DFT results

compound & space group & system & method & remark & energy relative to the Pbcn structure [meV/atom] \\
\hline
CSe2 & P42/mnm & started as P41212 & r2SCAN meta-GGA & doubtful: it includes the strain energy of another functional's geometry & -0.050 \\